Simulation summary

Compound  System  Method  avg. Bader charge (2 Al sites, 4.6 Å from defect center) [e]  avg. Bader charge (3 Al sites, 5.0 Å from defect center) [e]
sapphire (Al2O3)  Ge-Si pair (Ge_Al–Si_Al), charge -2  r²SCAN  2.52  2.52